Computed values

Calculations on a monoclinic AgH2F3(001) slab (space group C2/c) with r²SCAN yield an E_surf of 0.1 J/m2.
With r²SCAN, we obtain for monoclinic Hf3GaN5 (space group Pm) an E_f of -1.5 eV per atom.
With r²SCAN+rVV10, we obtain for monoclinic NbTeF2 (space group C2/m) a mass density of 5.82 g/cm3, a ΔE vs. competing phases of 51 meV/atom and a cohesive energy of 4.96 eV per atom.
With r²SCAN, we obtain for monoclinic MoAl2O6 (space group P21/c) an E_f of -2.7 eV per atom.
With r²SCAN, we obtain for monoclinic Mo4NbZr3N8 (space group Pm) a volume per atom of 11 Å3/atom.
With r²SCAN, we obtain for orthorhombic GeW2O6 (space group Pmc21) a volume per atom of 13 Å3/atom.
With r²SCAN, we obtain for tetragonal Cu3YGe2 (space group P4/nmm) a net spin moment of 0.0 μB/atom.
Calculations on tetragonal GaInGe2Te (space group I-4m2) with r²SCAN+rVV10 yield a volume per atom of 28 Å3/atom.
With r²SCAN+rVV10, we obtain for monoclinic CdOI2 (space group Pc) (no spin) a calculated smallest direct gap of 2.58 eV.
Calculations on monoclinic Ag2CuSO4F2 (space group Cm) (start: HSE06) with DFT (HSE06) yield a HSE06 generalized Kohn–Sham gap underlying the G₀W₀ calculation of 3.49 eV.
Calculations on tetragonal Zr3B2 (space group P4/mbm) with r²SCAN yield a net spin moment of 0.0 μB/atom.
With r²SCAN+U, we obtain for a rhombohedral V7Ti4MgO16(10-14) slab (space group R-3m) an E_vac − E_VBM of 3.4 eV.
Calculations on triclinic ZnV2Si3 (space group P1) with r²SCAN yield a volume per atom of 13 Å3/atom.
With r²SCAN, we obtain for orthorhombic Pd5CoTe4 (space group I222) a net spin moment of 0.1 μB/atom.
With HSE06, we obtain for monoclinic TcTiPb2O6 (space group C2/m) a calculated smallest direct gap of 2.32 eV.
Calculations on the (001) surface of AgCuTh2N2Te2 (space group P-4m2) with r²SCAN yield an E_vac − E_VBM of 4.8 eV.